DFT results

With r2SCAN+rVV10, we obtain for a-Ti21.4Bi14.3O64.3 (remark: a learned potential made the glass) a mass density of 6.184 g/cm³, an elastic modulus (E) of 84.4 GPa, a mean coordination of the cations of 5.68, an average bond length of 2.107 Å and a formation energy E_f of -2.62 eV/atom.
With DFT (r2SCAN), we obtain for zirconium-copper metallic glass (64 at.% Zr and 36 at.% Cu) (remark: a learned potential made the glass) a mass density of 7.092 g/cm³, an average coordination number of 12.2, an average bond length of 2.993 Å and a formation energy E_f of -0.0116 eV/atom.
Calculations on a-Al21.4Lu11.7Si3.5Hf2.3O61.2 with r2SCAN+rVV10 (remark: a learned potential made the glass) yield a mass density of 5.529 g/cm³, an elastic modulus (E) of 118 GPa, a mean coordination of the cations of 4.97, an average bond length of 1.966 Å and a formation energy E_f of -3.40 eV/atom.
Calculations on a-Si25.9P4La3.3O66.8 with r2SCAN+rVV10 (remark: a learned potential made the glass) yield a mass density of 2.671 g/cm³, an elastic modulus (E) of 61.9 GPa, a mean coordination of the cations of 4.21, an average bond length of 1.730 Å and a formation energy E_f of -2.96 eV/atom.
Calculations on a-Hf21.8Ta5.3Al3.3Si2.6O67 with r2SCAN+rVV10 (remark: a learned potential made the glass) yield a mass density of 8.024 g/cm³, an elastic modulus (E) of 119 GPa, a mean coordination of the cations of 5.90, an average bond length of 2.036 Å and a formation energy E_f of -3.48 eV/atom.
Calculations on amorphous gallium-germanium-arsenic-tellurium-selenium (6 at.% Ga, 10 at.% Ge, 6 at.% As, 8.6 at.% Te and 69.4 at.% Se) with a learned potential yield a mass density of 4.336 g/cm³, an atom density of 31.96 atoms/nm³ and an average coordination number of 2.41.
Calculations on amorphous Si89Zr11 oxynitride with 77% N with r2SCAN+rVV10 (remark: a learned potential made the glass) yield a mass density of 3.269 g/cm³, an elastic modulus (E) of 202 GPa, a mean coordination of the cations of 4.23, an average bond length of 1.794 Å and a formation energy E_f of -1.51 eV/atom.
Calculations on a-Ge14.7Ti12.3Si6.3O66.7 with r2SCAN+rVV10 (remark: a learned potential made the glass) yield a mass density of 3.275 g/cm³, an elastic modulus (E) of 54.1 GPa, a mean coordination of the cations of 4.28, an average bond length of 1.763 Å and a formation energy E_f of -2.51 eV/atom.
With r2SCAN+rVV10, we obtain for a-Si38.4B4.3O5.7N51.6 (remark: a learned potential made the glass) a mass density of 2.909 g/cm³, an elastic modulus (E) of 231 GPa, a mean coordination of the cations of 3.92, an average bond length of 1.713 Å and a formation energy E_f of -1.19 eV/atom.
With r2SCAN+rVV10, we obtain for a-Sn15.8Ga13.3In7.7O63.2 (remark: a learned potential made the glass) a mass density of 6.222 g/cm³, an elastic modulus (E) of 115 GPa, a mean coordination of the cations of 5.37, an average bond length of 2.034 Å and a formation energy E_f of -1.83 eV/atom.
With r2SCAN+rVV10, we obtain for a-Hf22.5Sr16.3O61.2 (remark: a learned potential made the glass) a mass density of 7.141 g/cm³, an elastic modulus (E) of 92.9 GPa, a mean coordination of the cations of 6.27, an average bond length of 2.308 Å and a formation energy E_f of -3.57 eV/atom.
With r2SCAN+rVV10, we obtain for a-Sn24.9In10.2O65 (remark: a learned potential made the glass) a mass density of 6.746 g/cm³, an elastic modulus (E) of 127 GPa, a mean coordination of the cations of 5.90, an average bond length of 2.097 Å and a formation energy E_f of -1.76 eV/atom.